[r²SCAN] LaIrPO (space group #129): maximum ρλ over the transport axes = 450 ×10⁻¹⁶ Ω m²
[r2SCAN+rVV10 shifted to the HSE06 gap] Ba2SbI (space group #166): n∞ = 2.49, high-frequency relative permittivity = 6.19, index of refraction at 589 nm = 2.84, Δn (long-wavelength limit) = 0.031, birefringence (λ = 589 nm) = 0.013, photon energy at which the direct absorption coefficient reaches 1 μm⁻¹ = 1.61 eV
[r²SCAN] Sc3MgN (space group #6): modulus of rigidity = 38.6 GPa, modulus of elasticity = 98.7 GPa, lateral contraction ratio ν = 0.28, mass per unit volume = 3.03 g cm⁻³, bulk modulus −V(∂P/∂V) = 73.9 GPa, elastic anisotropy index Aᵁ = 1.8
[r²SCAN] Zr3Co2Si7 (space group #10): ΔEf = -0.60 eV/atom
[r2SCAN+rVV10 shifted to the HSE06 gap] dicesium selenide (space group #62): index of refraction for a-polarized light (589 nm) = 2.11, n (E ∥ b, λ = 589 nm) = 2.11, refractive index along the c axis at 589 nm = 2.15
[r2SCAN+U] Co3Mn(PO4)4 (space group #6): elastic modulus c46 = -5.4 GPa
[r2SCAN+rVV10] BaSiAs2 (space group #122): B0 = 51 GPa
[r²SCAN] HoCu4Ag (space group #216) (remark: metallic, and in good metals electrons carry most of the heat): carrier thermal conductivity at 300 K according to the Wiedemann–Franz law = 27 W/mK, Pugh ratio (K/G) = 2.81, longitudinal sound velocity = 4.26 km/s, transverse acoustic velocity = 2.09 km/s, average elastic wave velocity vm = 2.35 km/s, ΘD = 286 K, glass limit of κ_lat = 0.79 W/mK
[r²SCAN] YRu3Ga2 (space group #191): spontaneous magnetization = 0.28 T, spin polarization of the density of states at the Fermi level = -9 %
[r²SCAN] CaPd2Ge (space group Cmcm): real part of the dielectric function at 633 nm = -5.8, Im(ε) at 633 nm = 16
[r2SCAN+rVV10] RaSeS2 (space group P-421m): minimum Se–S interatomic distance = 2.23 angstrom, minimum Ra–S interatomic distance = 3.33 angstrom
[r²SCAN] ThSiS (space group #139) (remark: metallic, and in good metals electrons carry most of the heat): Pugh ratio (K/G) = 1.60, longitudinal sound velocity = 5.18 km/s, transverse acoustic velocity = 3.03 km/s, average elastic wave velocity vm = 3.36 km/s, ΘD = 357 K, glass limit of κ_lat = 0.80 W/mK